First-principles data

V₂N (P3̄m1), (011̄2) facet by r2SCAN → work function φ 3.58 eV
ScAlSi (P6̄2m), (303̄2) facet by r2SCAN → work function φ 3.91 eV